GeSnO4 in Pmn2_1 by PBEsol → E_form -1.74 eV/atom
In2PBr in Pmn2_1, freestanding sheet, 1 ML by PET-OMat-S+D3(BJ) (machine-learned potential) → E_form -0.32 eV/atom
NaLi3Ta4O12 in R32 by PBEsol → E_form -2.75 eV/atom
4Hb-TaSe2, freestanding sheet, 1 ML by PBE+D3(BJ) → E_form -0.67 eV/atom
sinoite (Si2N2O) by PBE (remark: doubtful: it includes the strain energy of another functional's geometry) → E_form -1.64 eV/atom; vs measured: formation enthalpy = -887.5 kJ/mol (sinoite, 298.15 K)
ZrMoCS in P-6m2 by rev-vdW-DF2 (remark: doubtful: it includes the strain energy of another functional's geometry) → E_form -0.94 eV/atom
NbTaTi2O8 in C2/m by PBE (remark: doubtful: it includes the strain energy of another functional's geometry) → E_form -2.82 eV/atom
Cd2SSe in P3m1 by PBEsol → E_form -0.58 eV/atom